First-principles data

LDA predicts that a (001) slab of Ni3Ge (nickel germanide) in Pmmn, no. 59 (8.6 Å slab) (remark: doubtful: it includes the strain energy of another functional's geometry) has a surface energy of 2.0 J/m².